formula	symmetry	theory	atomic volume [A^3/atom]
Ba3Mo2O8	C2	r2SCAN+U	16.9